Calculated properties

## trigonal As in P-3m1, No. 164
r2SCAN+rVV10 results
mass per unit volume: 4.94 g/cm³
signed distance to the hull of all other phases (positive above): 8 meV per atom
E_coh: 3.05 eV atom⁻¹
total DOS at the Fermi energy: 0.11 per eV per atom
experiment: As (R-3m): density = 5.75 g/cm³ (printed as specific gravity), cohesive energy = 302 kJ/mol (atomisation energy)

## orthorhombic ordered ZnTe0.5Se0.5 in Pna21, No. 33
r2SCAN+rVV10 results
mass per unit volume: 5.56 g/cm³
signed distance to the hull of all other phases (positive above): 17 meV per atom
E_coh: 2.81 eV atom⁻¹

## orthorhombic IrMn2Pd2Y in Pmmm, No. 47
r2SCAN results
mass per unit volume: 10.34 g/cm³
signed distance to the hull of all other phases (positive above): 82 meV per atom
E_coh: 4.92 eV atom⁻¹
total DOS at the Fermi energy: 0.44 per eV per atom

## monoclinic BS3Sr in C2/c, No. 15, no spin
r2SCAN results
mass per unit volume: 2.61 g/cm³
E_coh: 4.59 eV atom⁻¹

## Pd2HfO6 in Pmn21
r2SCAN results
mass per unit volume: 7.72 g/cm³
signed distance to the hull of all other phases (positive above): 31 meV per atom
E_coh: 5.05 eV atom⁻¹

## tetragonal CdMgO3Zn in P4/nmm, No. 129
r2SCAN results
mass per unit volume: 6.34 g/cm³
signed distance to the hull of all other phases (positive above): 135 meV per atom
E_coh: 3.95 eV atom⁻¹

## tetragonal FeNTi2 in P4/nmm, No. 129
r2SCAN results
mass per unit volume: 6.14 g/cm³
signed distance to the hull of all other phases (positive above): 49 meV per atom
E_coh: 5.79 eV atom⁻¹
total DOS at the Fermi energy: 0.31 per eV per atom

## MnFeF6 in P21/c
r2SCAN+U results
mass per unit volume: 3.67 g/cm³
signed distance to the hull of all other phases (positive above): 3 meV per atom

## cubic O7ScVW in P213, No. 198
r2SCAN+rVV10 results
mass per unit volume: 3.64 g/cm³
signed distance to the hull of all other phases (positive above): 75 meV per atom
E_coh: 6.52 eV atom⁻¹

## triclinic Mo2Te3 in P-1, No. 2
r2SCAN+rVV10 results
mass per unit volume: 7.25 g/cm³
signed distance to the hull of all other phases (positive above): 35 meV per atom
E_coh: 4.16 eV atom⁻¹
total DOS at the Fermi energy: 0.40 per eV per atom

## BaPd2Si2 in I4/mmm
r2SCAN results
mass per unit volume: 6.22 g/cm³
signed distance to the hull of all other phases (positive above): 88 meV per atom
E_coh: 4.60 eV atom⁻¹
total DOS at the Fermi energy: 0.48 per eV per atom

## La2FeTe4 in Pbam
r2SCAN+rVV10 results
mass per unit volume: 6.21 g/cm³
signed distance to the hull of all other phases (positive above): 190 meV per atom
E_coh: 4.56 eV atom⁻¹

## BaSr3Ag4Bi4 in C2/m
r2SCAN+rVV10 results
mass per unit volume: 7.59 g/cm³
signed distance to the hull of all other phases (positive above): 4 meV per atom
E_coh: 3.29 eV atom⁻¹
total DOS at the Fermi energy: 0.01 per eV per atom

## trigonal Li2N5Ti2V in P-3m1, No. 164
r2SCAN results
mass per unit volume: 4.03 g/cm³
signed distance to the hull of all other phases (positive above): 115 meV per atom
E_coh: 5.37 eV atom⁻¹
total DOS at the Fermi energy: 0.01 per eV per atom

## monoclinic O7Ru2V in P21/c, No. 14
r2SCAN+rVV10 results
mass per unit volume: 5.63 g/cm³
signed distance to the hull of all other phases (positive above): 48 meV per atom
E_coh: 5.40 eV atom⁻¹

## trigonal Bi in P-3m1, No. 164, no spin
optB86b-vdW results
mass per unit volume: 9.35 g/cm³
total DOS at the Fermi energy: 0.284 per eV per atom
experiment: Bi (native bismuth, R-3m): density = 9.8 g/cm³

## Mg5N2Te2 in P4/mmm
r2SCAN+rVV10 results
mass per unit volume: 4.20 g/cm³
E_coh: 3.52 eV atom⁻¹

## orthorhombic Se4Sr2Th in Pbam, No. 55
r2SCAN results
mass per unit volume: 5.46 g/cm³
E_coh: 5.03 eV atom⁻¹

## orthorhombic Sb2Zn in Pna21, No. 33, no spin
r2SCAN+rVV10 results
mass per unit volume: 5.58 g/cm³
E_coh: 2.47 eV atom⁻¹

## NiSi2S5 in C2/m
r2SCAN+rVV10 results
mass per unit volume: 2.76 g/cm³
signed distance to the hull of all other phases (positive above): 58 meV per atom
E_coh: 4.38 eV atom⁻¹

## monoclinic CrNbO7Y in P21/c, No. 14
r2SCAN+rVV10 results
mass per unit volume: 4.26 g/cm³
signed distance to the hull of all other phases (positive above): 101 meV per atom
E_coh: 6.19 eV atom⁻¹

## monoclinic BaLaO2 in Pm, No. 6
r2SCAN results
mass per unit volume: 5.66 g/cm³
signed distance to the hull of all other phases (positive above): 46 meV per atom
E_coh: 5.87 eV atom⁻¹
total DOS at the Fermi energy: 0.08 per eV per atom

## TiMoPt2 in Pmma
r2SCAN results
mass per unit volume: 14.36 g/cm³
signed distance to the hull of all other phases (positive above): 141 meV per atom
E_coh: 6.02 eV atom⁻¹
total DOS at the Fermi energy: 0.86 per eV per atom

## tetragonal Au2Ta in I4/mmm, No. 139
r2SCAN results
mass per unit volume: 18.11 g/cm³
signed distance to the hull of all other phases (positive above): 1 meV per atom
E_coh: 5.03 eV atom⁻¹
total DOS at the Fermi energy: 0.37 per eV per atom